Calculated properties

Crystal  Symmetry  Theory  Result
cubic Ca2HfSe4  Fd-3m  r²SCAN  D_calc 4.71 g/cc; cohesive energy of the solid 4.78 eV atom⁻¹
monoclinic KAlTe2  C2/c  r²SCAN+rVV10  D_calc 3.80 g/cc; formation energy with respect to competing phases 10 meV atom⁻¹; cohesive energy of the solid 3.36 eV atom⁻¹